(1 0 0) CN$_2$NbTi$_2$ surface (I4mm), film thickness 9.1 Å by HSE06 hybrid DFT -> electronic density of states near the Fermi level (within about 0.2 eV) 0.305 states/eV per atom
CuMnPt$_3$ (Cmcm) by DFT (PBEsol) (remark: not the ground state) -> electronic density of states near the Fermi level (within about 0.2 eV) 0.800 states/eV per atom, degree of spin polarisation around E$_F$ 43.97 %, largest local spin magnetic moment μ$_{spin}$ 3.398 Bohr magnetons
MoRu$_3$V$_2$ (P4/mmm) by r2SCAN meta-GGA -> electronic density of states near the Fermi level (within about 0.2 eV) 0.991 states/eV per atom
SrMgPt2Sn (I-4m2), (100) surface, 8.7 Å film by TM -> electronic density of states near the Fermi level (within about 0.2 eV) 0.505 states/eV per atom
C$_2$InNb$_4$P (P$\bar{6}$m2) by DFT (PBEsol) -> electronic density of states near the Fermi level (within about 0.2 eV) 0.421 states/eV per atom, modulus of rigidity (Hill average) 115.0 GPa, aggregate Young's modulus Y (VRH) 287.9 GPa, C$_{11}$ 327.2 GPa, C$_{12}$ 87.85 GPa, C$_{13}$ 151.3 GPa
(1 0 0) Cu$_3$Pd surface (I4/mmm), film thickness 9.2 Å by TM -> electronic density of states near the Fermi level (within about 0.2 eV) 0.300 states/eV per atom
EuGe$_3$Pt (I4mm) by HSE06 hybrid DFT (remark: doubtful) -> electronic density of states near the Fermi level (within about 0.2 eV) 0.278 states/eV per atom, degree of spin polarisation around E$_F$ -2.26 %
(10$\bar{1}$0) Co$_5$Fe surface (P$\bar{3}$m1), film thickness 13.6 Å by r2SCAN meta-GGA (remark: doubtful: the cells may differ in a second way, such as a distortion that only some of them made, so their differences needn't come from the stated change) -> electronic density of states near the Fermi level (within about 0.2 eV) 0.879 states/eV per atom, degree of spin polarisation around E$_F$ -72.34 %, largest local spin magnetic moment μ$_{spin}$ 2.781 Bohr magnetons
Ni5Zn2As (I4/mmm), (100) surface, 9.0 Å film by r2SCAN meta-GGA -> electronic density of states near the Fermi level (within about 0.2 eV) 0.800 states/eV per atom
Ti5Ru3 (P4/mmm), (110) surface, 10.8 Å film by HSE06 hybrid DFT -> electronic density of states near the Fermi level (within about 0.2 eV) 0.517 states/eV per atom
(1 1 0) LaSb surface (P4/mmm), film thickness 17.5 Å by HSE06 hybrid DFT (remark: doubtful) -> electronic density of states near the Fermi level (within about 0.2 eV) 0.297 states/eV per atom
Fe$_2$Ge, (10$\bar{1}$0)-oriented film, thickness of about 11 Å, with substitution of the outermost Fe by Co by HSE12s -> electronic density of states near the Fermi level (within about 0.2 eV) 0.210 states/eV per atom, degree of spin polarisation around E$_F$ 6.17 %, largest local spin magnetic moment μ$_{spin}$ 3.293 Bohr magnetons
(0 1 0) NTiZr surface (C2/m), film thickness 9.5 Å by WC -> electronic density of states near the Fermi level (within about 0.2 eV) 0.907 states/eV per atom
CrIr2 (P-62m) by TM -> electronic density of states near the Fermi level (within about 0.2 eV) 0.950 states/eV per atom
LiMoOsAl (F-43m), (110) surface, 8.5 Å film by HSEsol -> electronic density of states near the Fermi level (within about 0.2 eV) 0.454 states/eV per atom
(0 1 0) BiGa$_2$In$_6$ surface (C2/m), film thickness 9.4 Å by OFR2 (remark: doubtful) -> electronic density of states near the Fermi level (within about 0.2 eV) 0.456 states/eV per atom
Ba2AgO4 (I4/mmm), (001) surface, 12.9 Å film by r2SCAN+rVV10 -> electronic density of states near the Fermi level (within about 0.2 eV) 0.155 states/eV per atom
(1 0 0) AgAuMn surface (I4mm), film thickness 8.3 Å by HSEsol -> electronic density of states near the Fermi level (within about 0.2 eV) 0.333 states/eV per atom, degree of spin polarisation around E$_F$ -24.81 %, largest local spin magnetic moment μ$_{spin}$ 4.579 Bohr magnetons
(11$\bar{2}$0) Hf$_2$NZn surface (R$\bar{3}$m), film thickness 6.4 Å by r2SCAN+SOC -> electronic density of states near the Fermi level (within about 0.2 eV) 0.626 states/eV per atom
Sc4InC2S (P-6m2), (11-20) surface, 5.0 Å film by DFT (PBEsol) -> electronic density of states near the Fermi level (within about 0.2 eV) 0.454 states/eV per atom
(1 0 0) Np surface (P4/nmm), film thickness 9.1 Å by HSE06 hybrid DFT -> electronic density of states near the Fermi level (within about 0.2 eV) 1.157 states/eV per atom
Ti4SbN2S (P-6m2), (11-20) surface, 4.8 Å film by BLYP -> electronic density of states near the Fermi level (within about 0.2 eV) 0.658 states/eV per atom
B2 RuV by HSE12s -> electronic density of states near the Fermi level (within about 0.2 eV) 1.261 states/eV per atom, average Fermi velocity 3.902 10⁵ m/s
(0 1 0) F$_4$MgPd surface (Cmmm), film thickness 13.3 Å by HISS -> electronic density of states near the Fermi level (within about 0.2 eV) 0.277 states/eV per atom